Computed values

We ran r2SCAN meta-GGA on hexagonal NaFe2Al6Si3 [No. 191] and found that its density is 3.30 g/cm3, its energy above the lowest-energy combination of other phases is 10 meV atom⁻¹, its cohesive energy Ec is 4.02 eV atom⁻¹ and its N(EF) is 0.18 per eV per atom.
We ran r2SCAN+rVV10 on tetragonal TlPdPS4 [No. 132] and found that its density is 3.94 g/cm3, its energy above the lowest-energy combination of other phases is 34 meV atom⁻¹ and its cohesive energy Ec is 3.64 eV atom⁻¹.
When cubic Ti3HgC [No. 221] is calculated with DFT (PBEsol), the density is 8.10 g/cm3 and the N(EF) is 0.79 per eV per atom.
We ran r2SCAN meta-GGA on PdSbAs [P213] and found that its density is 8.13 g/cm3, its energy above the lowest-energy combination of other phases is 11 meV atom⁻¹, its cohesive energy Ec is 3.51 eV atom⁻¹ and its N(EF) is 0.25 per eV per atom.
We ran r2SCAN meta-GGA on orthorhombic Sr2GeO4 [No. 33] and found that its density is 4.91 g/cm3, its energy above the lowest-energy combination of other phases is 13 meV atom⁻¹ and its cohesive energy Ec is 5.42 eV atom⁻¹.
When hexagonal YbZnGe [No. 186] is calculated with r2SCAN meta-GGA, the density is 8.66 g/cm3, the energy above the lowest-energy combination of other phases is -42 meV atom⁻¹, the cohesive energy Ec is 3.11 eV atom⁻¹ and the N(EF) is 0.29 per eV per atom.
We ran r2SCAN+D4 on orthorhombic BiI3 [No. 62] and found that its density is 5.53 g/cm3 and its energy above the lowest-energy combination of other phases is 33 meV atom⁻¹. When BiI3 (R-3) is measured, the density is 5.778 g/cm³ (293 K).
When Ag2BeSiTe4 [I-4] is calculated with r2SCAN meta-GGA, the density is 5.64 g/cm3, the energy above the lowest-energy combination of other phases is -9 meV atom⁻¹ and the cohesive energy Ec is 3.11 eV atom⁻¹.
When tetragonal SrNi4Ge4 [No. 87] is calculated with r2SCAN meta-GGA, the density is 7.03 g/cm3, the cohesive energy Ec is 4.32 eV atom⁻¹ and the N(EF) is 0.385 per eV per atom.
When tetragonal ZrCuGeP [No. 129] is calculated with r2SCAN meta-GGA, the density is 6.83 g/cm3, the energy above the lowest-energy combination of other phases is 22 meV atom⁻¹, the cohesive energy Ec is 4.97 eV atom⁻¹ and the N(EF) is 0.12 per eV per atom.
We ran r2SCAN meta-GGA on rhombohedral Ca3Zn2As2H4 [No. 166] and found that its density is 3.60 g/cm3, its energy above the lowest-energy combination of other phases is 78 meV atom⁻¹ and its cohesive energy Ec is 2.90 eV atom⁻¹.
We ran r2SCAN meta-GGA on rhombohedral K2NbVO6 [No. 160] and found that its density is 4.24 g/cm3, its energy above the lowest-energy combination of other phases is 70 meV atom⁻¹ and its cohesive energy Ec is 5.58 eV atom⁻¹.
We ran r2SCAN meta-GGA on MgH3SCl3 [R3m] and found that its density is 2.10 g/cm3 and its energy above the lowest-energy combination of other phases is 32 meV atom⁻¹.
We ran r2SCAN meta-GGA on orthorhombic Na2PtS2 [No. 36] and found that its density is 5.07 g/cm3, its energy above the lowest-energy combination of other phases is -30 meV atom⁻¹ and its cohesive energy Ec is 3.78 eV atom⁻¹.
We ran rev-vdW-DF2 on orthorhombic PbICl [No. 62] and found that its density is 6.76 g/cm3 and its energy above the lowest-energy combination of other phases is -2 meV atom⁻¹.
When orthorhombic CdIn2P3H3Se [No. 36] is calculated with r2SCAN meta-GGA, the density is 3.94 g/cm3, the energy above the lowest-energy combination of other phases is 41 meV atom⁻¹ and the cohesive energy Ec is 2.83 eV atom⁻¹.